Calculated properties

According to LDA, K5As2O4(N3)3 (space group No. 1) has a V/N of 17.3 Å3/atom.

According to r²SCAN, K2VAsO5 (space group P21/m) has a V/N of 16.7 Å3/atom.

According to GGA-PBE, intermetallic Ta4Os4Rh (space group No. 123) has a V/N of 16.0 Å3/atom.

At the HSEsol level, Rb2AgGaBr6 (rubidium silver gallium bromide) (space group No. 225) shows a calculated direct band gap of 1.00 eV, a density ρ of 4.60 g/cm³ and an energy above the lowest-energy combination of other phases of 77 meV/atom.

According to r²SCAN+D4, SbAsF8 (space group No. 11) has a ΔEf of -2.37 eV/atom.

At the HSE06 level, Bi2WO6 (space group P2/c) shows a calculated bandgap energy of 3.34 eV.

At the r²SCAN+rVV10 level, AgI7Br2 (space group No. 5) shows a ΔEf of -0.11 eV/atom.

According to r²SCAN, intermetallic Sr2MgIr3 (space group No. 194) has a V/N of 19.9 Å3/atom.

At the HSE06 level, AgScSe2 (space group Pccn) shows a calculated direct band gap of 1.72 eV.

At the r²SCAN level, NaCl-type dysprosium monosulfide shows a V/N of 20.8 Å3/atom.

At the r²SCAN+rVV10 level, MnOF2·2H2O (space group No. 12) shows a density ρ of 2.84 g/cm³, an energy above the lowest-energy combination of other phases of 59 meV/atom and a cohesive energy of the solid of 3.91 eV/atom.

According to HSE06, Li2ZnTiO4 (space group P2/m) has a ΔEf of -2.37 eV/atom.